DFT results

PET-OMAD-S (machine-learned potential) gives ordered SnSb$_{0.75}$As$_{0.25}$ (Pm-3m, cubic) (remark: doubtful: the cell and its end members may not have kept one structure) an energy of mixing from SnAs and SnSb in the Fm-3m structure of 32.49 meV/atom.